At the r2SCAN on HSE06 geometries level, the Ti–Ca complex (Ti_Hf–Ca_Hf) in monoclinic HfO2 (charge -1, spin 1/2, about C1 symmetry, nucleus: O with 3 Hf at 2.05 to 2.13 Å, 2.73 Å from the atom with the most spin) (remark: this charge is never the stable one; in a test radical the isotropic part was over 25% off the all-electron value) shows an isotropic ¹⁷O HFCC of -5.30 MHz and a ¹⁷O anisotropic hfi parameter (A∥ − a)/2 of -4.44 MHz.
At the r2SCAN on HSE06 geometries level, the Si–Hf complex (Si_Al–Hf_Al) in corundum (Al2O3) (charge -1, spin 1/2, about C3 symmetry, nucleus: O with 4 Al at 1.86 to 1.98 Å, 3.0 Å from the atom with the most spin, mean of 3 alike) (remark: this charge is never the stable one; in a test radical the isotropic part was over 25% off the all-electron value) shows an isotropic ¹⁷O HFCC of -35.9 MHz and a ¹⁷O anisotropic hfi parameter (A∥ − a)/2 of -3.76 MHz.
According to DD-PBE0 on HSE06 geometries, the Ti–Sc complex (Ti_Mg–Sc_Mg) in periclase (MgO) (charge +1, spin 1, about C2v symmetry, nucleus: O with 5 Mg at 2.08 to 2.12 Å and 1 Ti at 2.16 Å, 2.16 Å from the atom with the most spin, mean of 2 alike) has an isotropic ¹⁷O HFCC of 0.87 MHz, a ¹⁷O anisotropic hfi parameter (A∥ − a)/2 of -1.13 MHz and a Voronoi spin population of the atom of 0.037 electrons.
At the HSE level, the Ta–Mg complex (Ta_Hf–Mg_Hf) in ordered Hf0.5Zr0.5O2 (space group #7) (polar orthorhombic phase, Hf and Zr in alternate (001) planes, charge 0, spin 1/2, about C1 symmetry, nucleus: O with 1 Mg at 2.10 Å, 1 Hf at 2.27 Å and 1 Zr at 2.28 Å, with the most spin) shows an isotropic ¹⁷O HFCC of -47.9 MHz, a ¹⁷O anisotropic hfi parameter (A∥ − a)/2 of -128 MHz, an eQV_zz/h at the ¹⁷O nucleus of -14.8 MHz, a quadrupolar asymmetry parameter ηQ of 0.04, a Voronoi spin population of the atom of 0.871 electrons and a spin-up minus spin-down s occupation in the atom's PAW sphere of 0.012 electrons.
According to HSE, Cl on O's site next to Ta on Zr's site in monoclinic ZrO2 (space group P21/c) (charge +1, spin 1/2, on the O site with 3 Zr at a mean 2.09 Å, about C1 symmetry, nucleus: O with 1 Ta at 2.03 Å and 3 Zr at 2.17 to 2.30 Å, 2.03 Å from the atom with the most spin) has an isotropic ¹⁷O HFCC of -1.01 MHz, a ¹⁷O anisotropic hfi parameter (A∥ − a)/2 of -8.62 MHz, an eQV_zz/h at the ¹⁷O nucleus of -1.01 MHz, a quadrupolar asymmetry parameter ηQ of 0.81, a Voronoi spin population of the atom of 0.067 electrons and a p contribution to the site's PAW-sphere spin magnetisation of 0.025 electrons.
At the r2SCAN on HSE06 geometries level, the Sn–As complex (Sn_Si–As_Si) in alpha-quartz SiO2 (space group #154) (charge 0, spin 1/2, about C1 symmetry, nucleus: O with 1 Si at 1.62 Å and 1 As at 1.79 Å, 1.79 Å from the atom with the most spin) (remark: this charge is never the stable one; in a test radical the isotropic part was over 25% off the all-electron value) shows an isotropic ¹⁷O HFCC of -158 MHz and a ¹⁷O anisotropic hfi parameter (A∥ − a)/2 of -32.9 MHz.
At the DD-PBE0 on HSE06 geometries level, Al on Sn's site next to N on O's site in rutile SnO2 (space group P42/mnm) (charge -1, spin 1/2, about C2v symmetry, nucleus: O with 3 Sn at 2.04 to 2.09 Å, 2.74 Å from the atom with the most spin) shows an isotropic ¹⁷O HFCC of 7.08 MHz, a ¹⁷O anisotropic hfi parameter (A∥ − a)/2 of -1.06 MHz, an eQV_zz/h at the ¹⁷O nucleus of 6.22 MHz and a Voronoi spin population of the atom of -0.002 electrons.
According to PBEsol on HSE06 geometries, an oxygen divacancy (V_O–V_O) in rutile GeO2 (charge +1, spin 1/2, about C2h symmetry, nucleus: O with 3 Ge at 1.86 to 1.97 Å, 1.97 Å from the atom with the most spin, mean of 4 alike) has an isotropic ¹⁷O HFCC of -48.6 MHz, a ¹⁷O anisotropic hfi parameter (A∥ − a)/2 of -6.93 MHz, an eQV_zz/h at the ¹⁷O nucleus of 7.13 MHz and a Voronoi spin population of the atom of 0.046 electrons.